First-principles data

At the HSE06+BSE level, beta-cristobalite silicon dioxide (I-42d) shows an Eb (lowest direct exciton) of 1.293 eV and an index of refraction n at a wavelength of 589 nm accounting for electron-hole attraction of 1.527. Experimentally, SiO2 (quartz, P3121) has a refractive index of 1.543 (single crystal, at 755 nm). Experimentally, SiO2 (α-quartz, P3121) has an exciton binding energy of 0.6 eV (single crystal, approximate, absorption edge minus first exciton peak).